{"formula": "gallium zinc oxide (amorphous, 1 Ga per 1 Zn)", "case": "O atom (bonded to 2 Ga and 1 Zn; 3.07 Å from the defect) at an O vacancy holding one H (charge +1; as H on metal; the missing O was bonded to 2 Ga and 1 Zn; nearest metals Ga at 1.8 Å, Ga at 2.7 Å, Zn at 3.0 Å, Zn at 3.5 Å and Ga at 3.6 Å)", "xc": "r2SCAN meta-GGA", "remark": "such values missed their lab check; a learned potential made the glass", "¹⁷O C_Q [MHz]": 5.45, "EFG tensor asymmetry": 0.42}
{"formula": "gallium zinc oxide (amorphous, 1 Ga per 5 Zn)", "case": "O atom (bonded to 1 Ga and 3 Zn; 2.61 Å from the defect) at an O vacancy (charge +2; the missing O was bonded to 5 Zn; nearest metals Zn at 2.3 Å, Zn at 2.3 Å, Zn at 2.4 Å, Zn at 2.6 Å and Zn at 2.7 Å)", "xc": "LAK on r²SCAN geometries", "remark": "such values missed their lab check; a learned potential made the glass; includes a lasting rearrangement of the glass", "¹⁷O C_Q [MHz]": -2.69}
{"formula": "gallium zinc oxide (amorphous, 5 Ga per 1 Zn)", "case": "O atom (bonded to 3 Ga; 3.08 Å from the defect) at an O vacancy holding one H (charge -1; as H on metal; the missing O was bonded to 3 Ga; nearest metals Ga at 1.8 Å, Ga at 1.8 Å, Ga at 1.9 Å, Zn at 3.6 Å and Ga at 3.6 Å)", "xc": "r2SCAN meta-GGA", "remark": "such values missed their lab check; a learned potential made the glass; metals trap two of the electrons", "¹⁷O C_Q [MHz]": 5.41, "EFG tensor asymmetry": 0.29}
{"formula": "amorphous multicomponent oxide with In, Ga and Zn cations in a mole ratio of 1:3:6", "case": "O atom (bonded to 2 Ga and 1 Zn; 3.69 Å from the defect) at an O vacancy holding one H (charge +1; as H on metal; the missing O was bonded to 1 Ga and 3 Zn; nearest metals Ga at 1.7 Å, Zn at 2.0 Å, Zn at 2.1 Å, Zn at 2.6 Å and Zn at 3.4 Å)", "xc": "r2SCAN meta-GGA", "remark": "such values missed their lab check; a learned potential made the glass", "¹⁷O C_Q [MHz]": 6.10, "EFG tensor asymmetry": 0.24}
{"formula": "amorphous form of Ga₂O₃", "case": "O atom (bonded to 2 Ga; 3.98 Å from the defect) at an O vacancy with one H 3.0 Å away (charge -1; as H on metal; the missing O was bonded to 3 Ga; the metals nearest to the vacant site are Ga at 1.5 Å, Ga at 1.8 Å, Ga at 2.3 Å, Ga at 3.2 Å and Ga at 3.5 Å)", "xc": "HSE06 on r²SCAN geometries", "remark": "such values missed their lab check; a learned potential made the glass; metals trap two of the electrons", "¹⁷O C_Q [MHz]": -6.86}
{"formula": "amorphous multicomponent oxide with In, Ga and Zn cations in a mole ratio of 1:2:1", "case": "O atom (bonded to 1 In and 2 Ga at 1.91 to 2.15 Å), quenched structure 8, no defects", "xc": "LAK on r²SCAN geometries", "remark": "such values missed their lab check; a learned potential made the glass", "¹⁷O C_Q [MHz]": 6.36}
{"formula": "amorphous In-Ga oxide (In:Ga = 1:5)", "case": "O atom (bonded to 3 Ga; 2.68 Å from the defect) at an O vacancy (charge +2; the missing O was bonded to 3 Ga; nearest metals Ga at 1.8 Å, Ga at 1.9 Å, Ga at 3.3 Å, Ga at 3.5 Å and Ga at 3.6 Å)", "xc": "HSE06 on r²SCAN geometries", "remark": "such values missed their lab check; a learned potential made the glass; includes a lasting rearrangement of the glass", "¹⁷O C_Q [MHz]": 6.37}
{"formula": "indium gallium oxide (amorphous, 1 In per 1 Ga)", "case": "O atom (bonded to 1 In and 2 Ga; 1.54 Å from the defect) at interstitial H (charge -1; as a hydroxyl; nearest metals Ga at 2.3 Å, In at 2.6 Å, In at 2.7 Å, Ga at 2.7 Å and Ga at 2.7 Å)", "xc": "LAK on r²SCAN geometries", "remark": "such values missed their lab check; a learned potential made the glass; metals trap two of the electrons, and in HSE06 such forms are almost never as stable as charge +1; includes a lasting rearrangement of the glass", "¹⁷O C_Q [MHz]": 4.21}
{"formula": "amorphous In-Ga oxide (In:Ga = 3:1)", "case": "O atom (bonded to 2 In and 1 Ga at 1.81 to 2.13 Å), defect-free, quenched sample 7", "xc": "LAK on r²SCAN geometries", "remark": "such values missed their lab check; a learned potential made the glass", "¹⁷O C_Q [MHz]": 4.57}
{"formula": "indium gallium oxide (amorphous, 1 In per 2 Ga)", "case": "O atom (bonded to 1 In and 2 Ga; 2.48 Å from the defect) at an O vacancy with two H 3.5 and 4.1 Å away (charge 0; as two H on metals; the missing O was bonded to 1 In and 2 Ga; the metals nearest to the vacant site are Ga at 2.0 Å, In at 2.0 Å, Ga at 2.3 Å, In at 3.0 Å and In at 3.5 Å)", "xc": "HSE06 on r²SCAN geometries", "remark": "such values missed their lab check; a learned potential made the glass", "¹⁷O C_Q [MHz]": 5.36}
{"formula": "indium gallium oxide (amorphous, 2 In per 1 Ga)", "case": "O atom (bonded to 2 In and 2 Ga; 2.58 Å from the defect) at an O vacancy (charge +2; the missing O was bonded to 2 In and 1 Ga; nearest metals Ga at 2.6 Å, In at 2.6 Å, In at 2.8 Å, In at 3.2 Å and In at 3.4 Å)", "xc": "HSE06 on r²SCAN geometries", "remark": "such values missed their lab check; a learned potential made the glass; includes a lasting rearrangement of the glass; the sign means little, as η is near 1", "¹⁷O C_Q [MHz]": -2.06}
{"formula": "amorphous In-Ga-Zn oxide (In:Ga:Zn = 1:4:1)", "case": "O atom (bonded to 2 Ga and 1 Zn; 3.47 Å from the defect) at an O vacancy holding one H (charge +1; as H on metal; the missing O was bonded to 1 In, 1 Ga and 1 Zn; nearest metals Ga at 1.9 Å, In at 2.1 Å, Zn at 2.2 Å, Ga at 3.5 Å and Zn at 3.6 Å)", "xc": "HSE06 on r²SCAN geometries", "remark": "such values missed their lab check; a learned potential made the glass", "¹⁷O C_Q [MHz]": 5.24}